At the DFT-PBEsol level, a (11-20)-oriented ilmenite CdSnO3 surface (space group #148) (11.0-Å-thick slab) shows a surface energy of 1.21 J/m². At the r2SCAN+rVV10 level, V_Si^{0} (site 1 of 2) in SiO2 (space group #198) (24 atoms per supercell) shows a net spin moment of the cell of 4 μB and a largest spin moment on one atom of 0.742 μB. At the hybrid DFT (HSE06) level, the (11-20) surface of B2NP (space group R3m) (7.2 Å film) shows a calculated band gap of 1.05 eV. At the DFT-PBE level, a (010)-oriented CdHgZnTe3 surface (space group #44) (4.5-Å-thick slab) shows a calculated band gap of 1.57 eV. According to HSE06+D4, the (11-20) surface of Ga2In3As5 (space group R3m) (4.2 Å film) has a calculated band gap of 2.20 eV. According to DFT-PBE, a (010)-oriented MoMn surface (space group #65) (8.5-Å-thick slab) has a net moment of 0.81 μB per atom. At the DFT-PBEsol level, a (11-20)-oriented LiYS2 surface (space group #166) (5.8-Å-thick slab) shows a calculated smallest direct gap of 1.208 eV. According to PBE+D3(BJ), a 2D slab of MoAsI (space group #160) (N = 5 layers) (remark: doubtful) has a work function of 5.32 eV. According to PET-OMat-S (machine-learned potential), a (100)-oriented tetragonal WO3 surface (space group #130) (13.1-Å-thick slab) (remark: doubtful) has a surface energy of 0.94 J/m². According to DFT (LDA), K3Na2Cl5 (space group #71) (remark: doubtful: it includes the strain energy of another functional's geometry) has an energy of formation of -2.09 eV per atom. At the DFT-PBE level, a (11-20)-oriented AlB2P2Sb surface (space group #156) (7.2-Å-thick slab) shows a surface energy of 0.75 J/m². At the DFT-PBEsol level, a neutral Zn vacancy (site 2 of 2) in 4H-ZnS (space group P63mc) (32-atom cell) (remark: doubtful: the moment doesn't fit the electron count, so bands are partly filled on this k-mesh) shows a net spin moment of the cell of 0.651 μB and a largest spin moment on one atom of 0.071 μB. According to DFT-PBE, a (100)-oriented SnO2 surface (space group #137) (7.2-Å-thick slab) has a mean distance to the nearest neighbour of 2.083 Å, a distance between the film's outermost nuclei of 5.720 Å and a shortest distance between two atoms of 2.051 Å. At the DFT-PBE level, AlGa3N4 (space group P-43m) shows a static permittivity of 10.2. According to DFT (r2SCAN), In2AlSb3 (space group #119) has a lattice constant a of 4.541 Å and a lattice constant c of 19.32 Å. At the vdW-DF-cx level, I_Te (site 1 of 5) in Hf4Se3Te5 (space group #156) (1/15 substitution) (remark: doubtful: it includes the strain energy of another functional's geometry) shows a substitution energy of -0.45 eV.